According to HSE, a V_As–2H complex near the Al2O3/cation-terminated In0.5Ga0.5As(001) interface (2.0 Å into the In0.5Ga0.5As from interface 1, the upper cation-terminated (001) face of In0.5Ga0.5As against Al2O3) (remark: one site in one model; includes a wider rearrangement of the stack; the passivant doesn't stay bonded at the defect; its depth differs with its charge; not checked against measurements) has a binding energy (positive if bound) relative to 2 separate atoms of interstitial H 7.3 Å into the In0.5Ga0.5As (Fermi level at the VBM of In0.5Ga0.5As) of 1.54 eV.